Calculated properties

Formula  Symmetry  System  Theory  Remark  Result
Nb6TiPt  Pm-3, No. 200  -  DFT (PBEsol)  -  longitudinal speed of sound in a polycrystal 5.564 km/s; transverse speed of sound in a polycrystal 2.844 km/s; elastic Debye temperature 367.7 K
K4SiGeP4  I222  -  DFT (PBEsol)  without LO-TO splitting  highest zone-center phonon frequency 445 cm⁻¹
CeRuAsO  P4/nmm, No. 129  -  DFT-LDA  -  density of states within about 0.2 eV of the Fermi level 1.737 states/eV per atom; spin polarisation near the Fermi level 64.84 %; largest spin moment on one atom 0.494 μB
SrLu2S2H4  I4/mmm  -0.5% uniaxial strain along [100]  r2SCAN meta-GGA  without LO-TO splitting  highest zone-center phonon frequency 1138 cm⁻¹
CoNi2  I4/mmm  +1% biaxial strain in the (001) plane  EAM (force field)  -  energy relative to the unstrained cell 1.498 meV/atom; mean in-plane stress, positive in tension 2.011 GPa
Ca2LaTaO6  R-3, No. 148  -  r²SCAN+rVV10  -  mean electron effective mass 0.75 electron masses
RbBeSb  P-6m2, No. 187  -  r2SCAN meta-GGA  -  density 4.001 g/cm³; mean distance to the nearest neighbour 2.893 Å; lattice constant a 4.241 Å; lattice constant c 5.762 Å; mean distance from the Sb site to its 3 nearest neighbours 2.449 Å
La2Pd2O5  P42/m, No. 84  -  HSE06 hybrid DFT  -  calculated band gap 2.87 eV